| compound | symmetry | case | method | result |
|---|---|---|---|---|
| Ta3Mo2 | Fmmm | on the lattice of W3Mo2 | PBEsol | average nearest-neighbour interatomic distance 2.677 Å; average distance from the Ta site to its 8 nearest neighbors 2.746 Å |
| boron nitride (BN) | - | nanosheet, in-plane εxx = εyy = +3% | PBEsol | average nearest-neighbour interatomic distance 1.489 Å; thickness t measured between outermost atomic centres 0.000 Å; minimum distance from B to its nearest neighbors 1.489 Å; first-shell B bond distance (max.) 1.489 Å |
| Cr2SeTe | P3m1 | on the lattice of Mn2SeTe | PBE | average nearest-neighbour interatomic distance 2.736 Å; average distance from the Cr site to its 7 nearest neighbors 2.795 Å |
| vacancy-ordered double perovskite rubidium hexabromostannate | Fm-3m | (110)-plane biaxial strain: +3%, cell clamped out of plane | PBEsol | average nearest-neighbour interatomic distance 2.876 Å; minimum distance from Rb to its nearest neighbors 3.759 Å; first-shell Rb bond distance (max.) 3.871 Å |
| In₄Al₂P₃Sb₂As | Cm | in the unit cell of In₄Ga₂P₃Sb₂As | PBEsol | average nearest-neighbour interatomic distance 2.517 Å; average distance from the Al site to its 4 nearest neighbors 2.471 Å |
| Eu₃GaO (europium gallium oxide) | Pm-3m | +3% uniaxial deformation along [111], cell otherwise fixed | PBE | average nearest-neighbour interatomic distance 2.701 Å; minimum distance from Eu to its nearest neighbors 2.500 Å; first-shell Eu bond distance (max.) 2.500 Å |
| B20 RuGe | P2₁3 | (001)-plane biaxial strain: +3%, cell clamped out of plane | PBEsol | average nearest-neighbour interatomic distance 2.473 Å; minimum distance from Ge to its nearest neighbors 2.473 Å; first-shell Ge bond distance (max.) 3.102 Å |
| lead(II) oxide (PbO) | - | nanosheet, ε = +2% along the shortest lattice translation, zero transverse strain | PBEsol | average nearest-neighbour interatomic distance 2.322 Å; thickness t measured between outermost atomic centres 2.365 Å; minimum distance from Pb to its nearest neighbors 2.322 Å; first-shell Pb bond distance (max.) 2.333 Å |
| Ga₄SbAs₃ | P-43m | +3% uniaxial deformation along [110], cell otherwise fixed | PBEsol | average nearest-neighbour interatomic distance 2.503 Å; minimum distance from Ga to its nearest neighbors 2.488 Å; first-shell Ga bond distance (max.) 2.622 Å |
| CsCl-type CsI | Pm-3m | -3.6% biaxial strain in the (110) plane, other dimensions held | PBE | average nearest-neighbour interatomic distance 3.899 Å; minimum distance from I to its nearest neighbors 3.899 Å; first-shell I bond distance (max.) 3.996 Å |
| Hf2Pt2SSe7 | P3m1 | +1.5% biaxial strain in the (0001) plane, other dimensions held | PBE+D3(BJ) | average nearest-neighbour interatomic distance 2.582 Å; minimum distance from Se to its nearest neighbors 2.522 Å; first-shell Se bond distance (max.) 2.694 Å |
| Hf₃ZrO₈ (hafnium zirconium oxide) | P-4m2 | (001)-plane biaxial strain: +2.4%, cell clamped out of plane | PBE | average nearest-neighbour interatomic distance 2.088 Å; minimum distance from Hf to its nearest neighbors 2.086 Å; first-shell Hf bond distance (max.) 2.087 Å |
| half-Heusler HfNiSi | - | (001)-plane biaxial strain: +3%, cell clamped out of plane | PBEsol | average nearest-neighbour interatomic distance 2.527 Å; minimum distance from Hf to its nearest neighbors 2.527 Å; first-shell Hf bond distance (max.) 2.527 Å |
| HfZrTaS₆ (hafnium zirconium tantalum sulfide) | - | nanosheet, in-plane εxx = εyy = +0.75% | PBE | average nearest-neighbour interatomic distance 2.514 Å; thickness t measured between outermost atomic centres 2.977 Å; minimum distance from S to its nearest neighbors 2.471 Å; first-shell S bond distance (max.) 2.593 Å |
| BiSbSe₂Te | - | nanosheet, in-plane εxx = εyy = -1% | r²SCAN | average nearest-neighbour interatomic distance 2.897 Å; thickness t measured between outermost atomic centres 7.277 Å; minimum distance from Sb to its nearest neighbors 2.810 Å; first-shell Sb bond distance (max.) 3.155 Å |
| CoPt₃Ni₄Si₈ (cobalt platinum nickel silicide) | Cm | -1.5% uniaxial deformation along [001], cell otherwise fixed | PBEsol | average nearest-neighbour interatomic distance 2.292 Å; minimum distance from Pt to its nearest neighbors 2.394 Å; first-shell Pt bond distance (max.) 2.842 Å |
| ZnBi₂S₄ (zinc bismuth sulfide) | - | nanosheet | PBEsol | average nearest-neighbour interatomic distance 2.643 Å; thickness t measured between outermost atomic centres 9.418 Å; lattice parameter a 3.877 Å; average distance from the Zn site to its 6 nearest neighbors 2.581 Å |
| BiSbSeTe2 | - | sheet, -1% biaxial strain in its plane | PBE | average nearest-neighbour interatomic distance 2.990 Å; thickness t measured between outermost atomic centres 7.272 Å; minimum distance from Sb to its nearest neighbors 2.940 Å; first-shell Sb bond distance (max.) 3.139 Å |
| Mo₄S₆SeTe | Pm | shear strain of +0.75% between the [010] and [001] directions | PBE+D3(BJ) | average nearest-neighbour interatomic distance 2.438 Å; minimum distance from Se to its nearest neighbors 2.521 Å; first-shell Se bond distance (max.) 2.523 Å |
| ZrPdGeSi | Pm | on the lattice of ZrNiGeSi | PBEsol | average nearest-neighbour interatomic distance 2.515 Å; average distance from the Pd site to its 6 nearest neighbors 2.505 Å |
| MoSeTe | P-6m2 | (0001)-plane biaxial strain: +2%, cell clamped out of plane | rev-vdW-DF2 | average nearest-neighbour interatomic distance 2.640 Å; minimum distance from Te to its nearest neighbors 2.724 Å; first-shell Te bond distance (max.) 2.732 Å |
| CrMoN₂ (chromium molybdenum nitride) | R-3m | in the unit cell of TiMoN₂ | PBEsol | average nearest-neighbour interatomic distance 2.095 Å; average distance from the Cr site to its 6 nearest neighbors 2.066 Å |
| Ge3Si3N8 | R-3m | +2.4% uniaxial strain along [0001], other dimensions held | PBEsol | average nearest-neighbour interatomic distance 1.898 Å; minimum distance from Ge to its nearest neighbors 1.879 Å; first-shell Ge bond distance (max.) 1.979 Å |
| NiCu₃ intermetallic | Pm-3m | in the unit cell of PtCu₃ | PBEsol | average nearest-neighbour interatomic distance 2.590 Å; average distance from the Ni site to its 12 nearest neighbors 2.590 Å |